GGA-PBEsol run on layered LiCrO2 (space group R-3m), no spin finished: ΔE vs. ferromagnetic start = 572.5 meV per Cr atom
rev-vdW-DF2 run on vanadium tin niobium sulfide (VSnNbS6) (space group Cm) finished: computed E_g = 0.0 eV
GGA-PBEsol run on intermetallic Sc3RuCo2Ga3 (space group P-62m) finished: unit-cell edge length a = 7.038 Å, c-axis lattice parameter = 3.205 Å, ρ_calc = 6.801 g/cm^3, mean nearest-neighbor separation = 2.591 Å
GGA-PBEsol run on intermetallic CrPt2Cd (space group P4/mmm), -1.2% [110] uniaxial strain finished: computed E_g = 0.0 eV
MVS run on FeCu7 (space group Fm-3m) (remark: not the ground state) finished: net magnetization = 0.4 μB/atom
HSE06 hybrid DFT run on copper indium gallium sulfide (Cu2InGaS4) (space group I-42m), at 3 GPa finished: volumetric strain = -4.247 %
DFT-LDA run on TaNb3As2P2 (space group Cm) (remark: doubtful: it includes the strain energy of another functional's geometry) finished: ΔE_f = -0.9 eV/atom
r2SCAN+rVV10 run on iron triiodide (FeI3) (space group R-3), lattice fixed to that of RuI3 finished: mean nearest-neighbor separation = 2.743 Å, average distance from the Fe site to its 6 nearest neighbors = 2.744 Å
r2SCAN meta-GGA run on intermetallic MgTaCo4Ga2 (space group P4/mmm) finished: reflectivity at 589 nm = 49.93 %, index of refraction at 589 nm = 3.885, index of refraction at 193 nm = 1.884
DFT-LDA run on silver metaniobate (AgNbO3) (space group R-3) finished: ΔE_f = -2.3 eV/atom
MACE-MPA-0 (machine-learned potential) run on scandium indium gallium nitride (Sc2InGa2N5) (space group R3m) finished: ΔE_f = -0.7 eV/atom
TPSS run on bismuth iridate (Bi2Ir2O7) (space group Fd-3m) (remark: doubtful: it includes the strain energy of another functional's geometry) finished: ΔE_f = -1.0 eV/atom